Computed values

reconstructed bare m-HfO2 (001), with O swapped for 2 Br at 2.8 nm⁻², recoil ejection of HfBr2 from the surface, kick along the outward normal to the group HfBr2 as a whole with ligands that it shared with its neighbours, which has 3 Hf-O and 2 Br-Hf bonds to the surface and whose Hf lies 2.47 Å below the highest atom, 1.06 nm² cell at 0 K, one trajectory after a recoil of 11.77 eV, the departing fragment being the kicked atoms with any ligands that hung on them, less any that have broken away
functional: r2SCAN molecular dynamics
remark: may be off, as the trajectory didn't conserve energy well
kinetic energy of the departing fragment along the surface normal at t = 20.04 fs: 10.17 eV
kinetic energy of the departing fragment along the surface normal at t = 44.04 fs: 7.16 eV
kinetic energy of the departing fragment along the surface normal at t = 71.04 fs: 4.71 eV
kinetic energy of the departing fragment along the surface normal at t = 104.04 fs: 3.19 eV
kinetic energy of the departing fragment along the surface normal at t = 146.04 fs: 1.86 eV
kinetic energy of the departing fragment along the surface normal at t = 203.04 fs: 0.89 eV